Simulation summary

MnFeCo<sub>3</sub>NiPd<sub>2</sub> (space group C2/m) by MACE-MPA-0 (machine-learned potential) → Hill-averaged shear modulus G<sub>H</sub> 80.37 GPa, Young's modulus E in the Hill approximation 208.1 GPa, maximum zone-centre vibrational frequency of the computational cell 245.8 cm⁻¹, ΔH<sub>mix</sub> relative to MnFeCo<sub>3</sub>Ni<sub>3</sub> (C2/m) and MnFeCo<sub>3</sub>Pd<sub>3</sub> (C2/m) 14.49 meV atom⁻¹, polycrystalline Poisson's ratio ν (Hill average) 0.294, v<sub>L</sub> (polycrystal) 5.481 km s⁻¹
Y2O2BrI (space group P4mm), sheet, 2 layers by LDA (VWN) → calculated lowest direct bandgap 3.566 eV
indium gallium aluminum nitride In<sub>2</sub>GaAl<sub>3</sub>N<sub>6</sub> (space group Pm), neutral N interstitial (N<sub>i</sub>), 24-atom cell, chemical potentials of the pure elements by r²SCAN+D4 → formation enthalpy 3.55 eV
intermetallic FeCoPtNi<sub>5</sub> (space group P4/mmm), Zn substitutional on Pt (ZnPt), 1 of 4 replaced by DFT-PBEsol → ΔE<sub>sub</sub> -0.30 eV